[hybrid DFT (HSE06)] MgSc2Zn (P4mm), (110) surface, 11.1 Å film (remark: doubtful: it includes the strain energy of another functional's geometry): surface energy = 1.07 J/m²
[DFT (r2SCAN)] Au8In2SnPbSb4 (Cmmm): volume = 23.4 Å³ per atom
[hybrid DFT (HSE06)] Li2HgSnTe4 (I-42m), Au substituting for Hg, 1 in 4: calculated widest gap near the Fermi level = 1.030 eV, calculated gap between filled and empty levels = 0.000 eV
[DFT (LDA)] Y4N2STeSe (No. 8) (remark: doubtful: it includes the strain energy of another functional's geometry): energy of mixing from Y4N2STe2 and Y4N2SSe2 in the C2/m structure = 6.308 meV/atom
[DFT (r2SCAN)] CdZn3S4 (No. 160), (11-20) facet, thickness t = 9.6 Å: ionization potential = 6.31 eV
[DFT (LDA)] tantalum pentoxide (No. 59), In dopant on a Ta site (In_Ta), x_In = 25% (remark: doubtful: the moment doesn't fit the electron count, so bands are partly filled on this k-mesh): calculated widest gap near the Fermi level = 1.764 eV, calculated gap between filled and empty levels = 0.000 eV [experiment: undoped Ta2O5 (phase not stated): band gap = 4.0 eV]
[DFT (LDA)] Sc4NiCu2Ga (No. 166): calculated band gap = 0.00 eV
[MACE-MPA-0 (machine-learned potential)] Sn4Ge5Si7 (No. 156), neutral Si vacancy (V_Si) (site 2 of 7), 48-atom simulation cell, with respect to the elemental phases: formation energy = 0.59 eV
[DFT-PBEsol] Ni2ZnAl2 (No. 164), neutral Al vacancy (V_Al), 30-atom simulation cell, with respect to the elemental phases: formation energy = 3.19 eV
[DFT (r2SCAN)] L10 NiFe (P4/mmm), Ga substituting for Fe, 1 in 16 (remark: doubtful: it includes the strain energy of another functional's geometry): substitution energy = -0.47 eV
[DFT-PBEsol] FrCrSe2, slab cut parallel to the (11-20) plane, thickness ≈ 8 Å, indices referred to the ordered cell: net magnetic moment = 0.75 μB per atom
[SevenNet-l3i5+D3(BJ) (machine-learned potential)] AgAuAl2O4 (No. 187), neutral Ag vacancy (V_Ag), 32-atom simulation cell, with respect to the elemental phases: formation energy = 0.52 eV
[DFT-PBEsol] CuIn2PSe2 (No. 119), (100) facet, thickness t = 10.3 Å: ionization potential = 4.50 eV
[mTASK] RhSbS3 (No. 11), nanosheet, 3L: electron affinity = 4.39 eV
[HSEsol+SOC] AgSbTe (No. 12): volume = 28.0 Å³ per atom
[BEEF-vdW] ScPd14Au (P4/mmm), neutral Pd vacancy (site 2 of 5), 32-atom cell, from the pure elements (remark: doubtful: it includes the strain energy of another functional's geometry): formation energy = 0.69 eV